Al2NP (P-6m2) / MACE-MPA-0+D3(BJ) (machine-learned potential) (remark: doubtful: it relaxed to a cell whose proportions differ from the given one's by over 8%; without LO-TO splitting) / highest optical phonon frequency at Γ: 734 1/cm